DFT results

When Vac_Br^{0} (site 4 of 4) in ferroelectric α-potassium tetrabromozincate (28-atom supercell) is calculated with WC, the net spin magnetization integrated over the cell is 1 μB and the largest local spin magnetic moment μ_spin is 0.624 μB.
We ran vdW-DF-cx on Ga substituting for Si in Sr2SiO4 in Fddd (1 in 6) and found that its net spin magnetization integrated over the cell is 0.972 μB and its largest local spin magnetic moment μ_spin is 0.124 μB.